First-principles data

## Mg₇PdPb₄ [P4̄3m, No. 215]
DFT-r2SCAN results
net magnetic moment: 0.00 μB/atom

## chalcopyrite ZnSnN₂ [I4̄2d, No. 122]
DFT-r2SCAN results
density: 6.53 g/cm³
energy above competing phases: 8 meV/atom
cohesive energy: 3.66 eV/atom

## Cs₅FeO₃I [Amm2, No. 38]
DFT-PBE results
volume: 38.0 Å³/atom

## Cs4Tc2TeCl10 [I4/mmm]
r2SCAN+rVV10 results
net magnetic moment: 0.00 μB/atom